Simulation summary

Formula  Symmetry  Functional  Remark  E_form [eV/atom]
LiAgCaPbBr6  #146  r2SCAN  -  -1.54
PdPtNi2  P4/mmm  r2SCAN  -  -0.05
Mo3S4SeTe  #8  LDA  -  -0.88
ScInSe2  #38  HSE06  -  -1.10
Sr2BaGa  #99  r2SCAN  -  -0.22
BaTiV2O8  #12  HSE06  -  -2.87
SrLaZnIn  #216  MS-PBEl  -  -0.35
NbOCl2Br  C2/m  rVV10  -  -1.83
Ca4GeTe5  I4/mmm  r2SCAN+rVV10  -  -1.51
Li2SbTe  Amm2  HSE06  -  -0.49
Hf3ZrC  Pm-3m  r2SCAN  -  -0.31
Ni2Cu3  #164  LDA  doubtful: it includes the strain energy of another functional's geometry  0.32
Pb2SnSSe2  I4mm  LAK  doubtful: it includes the strain energy of another functional's geometry  -0.59
LaIn2  #74  r2SCAN  -  -0.67
In4GaP2Sb3  #160  PET-OMat-S (machine-learned potential)  -  -0.12
Ge2RuNbO6  R3  r2SCAN  doubtful: it includes the strain energy of another functional's geometry  -1.71
W2AgRh  Pmm2  HSE06  -  0.37
C2CuN2S2  #14  r2SCAN  doubtful: it includes the strain energy of another functional's geometry  0.22
Ca2GeSi  #38  optB88-vdW  -  -0.67
WV2  Fd-3m  HSE06  doubtful: it includes the strain energy of another functional's geometry  -0.10
Si5C4Ge  Cm  SG4  doubtful: it includes the strain energy of another functional's geometry  0.00
Sn5Pb3Si2  #8  r2SCAN+SOC  doubtful: it includes the strain energy of another functional's geometry  0.17
CdHgZn2Te4  #160  LDA  -  -0.30
SrCaNI  #164  r2SCAN  -  -1.41
CaZnSi  #109  LDA  -  -0.43
Ca2In4SiGe3  #8  PET-MAD-S 1.6 (machine-learned potential)  -  -0.33
BaN3Cl  #11  r2SCAN  -  -1.08
Ta2V3Nb  #166  OFR2  -  -0.04
SrAlZn2Si2  #164  optB86b-vdW  -  -0.16
SrCaPtCu  F-43m  PBEsol  -  -0.36
AlGa  #8  PBEsol  -  0.16
Mg3Y6CuNi2  #65  AM05  doubtful: it includes the strain energy of another functional's geometry  -0.19